Q: What does r2SCAN give for B substituting for N in delta-WN (P-6m2) (12.5% B)?
A: The density of states within about 0.4 eV of the Fermi level is 0.436 states/eV per atom.